crystal, space group, method, result
Ba₃Eu₂MoO₉, "C2/m, #12", r²SCAN, europium site moment 5.87 Bohr magnetons
MgZr₃Pd₁₂, "P4/mmm, #123", r²SCAN, Zr–Pd nearest-neighbor distance 2.74 Å; Pd–Pd nearest-neighbor distance 2.81 Å; Mg–Pd nearest-neighbor distance 2.82 Å
W₄B₃, "C2/m, #12", r²SCAN, ε′(633 nm) -9.7; imaginary part of the dielectric function at 633 nm 17
LaRh₄O₈, "R3̄m, #166", r²SCAN, "normalized volume derivative of the magnetic moment, (V/M)(dM/dV) 0.11; B 109 GPa"
Cu₂MgO₄, "Pbcm, #57", r²SCAN, average QTAIM atomic volume of Cu 8.5 Å3; average QTAIM atomic volume of Mg 4.9 Å3; average QTAIM atomic volume of O 11.6 Å3
C₁₀H₈Hg₂N₆S₄, "C2/c, #15", r2SCAN+rVV10, "bandgap pressure coefficient αP -56.3 meV/GPa; calculated change in band gap per unit volumetric strain 0.81 eV; calculated direct band gap deformation potential ∂Eg,dir/∂ln V 0.81 eV; B 14.4 GPa"
CsScP2Se3S4, C2, r2SCAN+rVV10, P–S nearest-neighbor distance 2.02 Å; P–Se nearest-neighbor distance 2.19 Å; Sc–S nearest-neighbor distance 2.60 Å; Cs–S nearest-neighbor distance 3.64 Å
CdSiAsP, "Cc, #9", r2SCAN + spin-orbit coupling, r2SCAN gap with SOC 1.44 eV